Simulation summary

With strained cells' stresses (r2SCAN+rVV10), we obtain for Ga₂Te₅ in #58 an AMSET input longitudinal modulus of 47 GPa.
Calculations on Cu₂AuVSe₄ in #112 with strained cells' stresses (r2SCAN) yield an AMSET input longitudinal modulus of 65 GPa.
With strained cells' stresses (r2SCAN), we obtain for Cu₄MgNb₂Te₈ in #5 (temperature: 600, bands: hse06, carriers: holes, doping: 19) an AMSET input longitudinal modulus of 42 GPa.
Calculations on BiInSnGeTe₆ in #147 (temperature: 900, bands: hse06, carriers: electrons, doping: 19) with strained cells' stresses (r2SCAN+rVV10) yield an AMSET input longitudinal modulus of 43 GPa.
Calculations on RbZr₂N₃ in #164 (temperature: 300, bands: hse06, carriers: electrons, doping: 19) with strained cells' stresses (r2SCAN) yield an AMSET input longitudinal modulus of 242 GPa.
With strained cells' stresses (r2SCAN+rVV10), we obtain for Ag₃Au₃Ge₁₀P₁₂ in #5 an AMSET input longitudinal modulus of 140 GPa.
Calculations on Mg2HgTe3 in Fdd2 (temperature: 900, bands: hse06, carriers: holes, doping: 19) with strained cells' stresses (r2SCAN) yield an AMSET input longitudinal modulus of 56 GPa.
With strained cells' stresses (r2SCAN+rVV10), we obtain for LuSc₅Au₆Sb₈ in #82 (temperature: 600, bands: hse06, carriers: holes, doping: 19) an AMSET input longitudinal modulus of 147 GPa.